DFT results

Within r2SCAN, Ag₄Al₃ in R3m is found to have a formation energy per atom of -0.02 eV/atom.